Computed values

With GGA-PBEsol, we obtain for a (1 1 1)-oriented Zr3SnO8 surface (P-43m, cubic) an E_surf of 1.20 J/m2.